When K5RbSi12O27 [P321, no. 150] is calculated with r²SCAN+rVV10, the formation energy is -2.83 eV/atom.
When Mg3In2AlP3Se2S [Pmc21] is calculated with DFT-HSE06 (remark: or more), the hole mass in HSE06, in the heaviest direction is 50 mₑ.
We ran r²SCAN+rVV10 on Y2GaTe [Cmcm] and found that its formation energy is -1.21 eV/atom.
When Ir7Co3 [C2/m, no. 12] is calculated with DFT-r2SCAN, the formation energy is 0.04 eV/atom.
We ran DFT-r2SCAN on W3PbCs2O12 [P2_13, no. 198] and found that its density is 7.00 g/cm³, its energy above competing phases is 10 meV/atom and its cohesive energy is 5.61 eV/atom.
When AlInTl2P4 [I-4, no. 82] is calculated with DFT-HSE06, the calculated least direct gap is 1.12 eV and the calculated band gap with spin-orbit coupling is 1.09 eV.
When CdBaSe2 [Pnma, no. 62] is calculated with LAK, the volume is 32.1 Å³/atom.
When In3Sc8Ca3S16 [P6_3/mmc, no. 194] is calculated with r²SCAN+rVV10, the volume is 22.2 Å³/atom.
When Ga4Au7Ni12 [C2/m, no. 12] is calculated with DFT-r2SCAN, the formation energy is -0.09 eV/atom.
We ran DFT-r2SCAN on the (010) surface of Na2ZnSiO4 [Pc] and found that its surface energy is 0.69 J/m2.
We ran r²SCANh on TcNb7Cu2O20F [Cm, no. 8] and found that its formation energy is -2.52 eV/atom.
When InHg2Ti4C3 [P3m1, no. 156] is calculated with DFT-r2SCAN, the volume is 14.7 Å³/atom.
When PdCu4AuSb [I4/mmm] is calculated with DFT-r2SCAN, the formation energy is -0.10 eV/atom.
We ran DFT-HSE06 on CaMnB2O6 [R-3, no. 148] and found that its volume is 10.0 Å³/atom.
When ZnZr5Sb2 [I4/mcm, no. 140] is calculated with DFT-r2SCAN, the net magnetic moment is 0.00 μB/atom.
When Ta2AlCS2 [P6_3/mmc, no. 194] is calculated with r²SCAN+rVV10, the density is 8.85 g/cm³, the energy above competing phases is 268 meV/atom, the cohesive energy is 6.47 eV/atom and the states at Fermi level is 0.30 per eV per atom.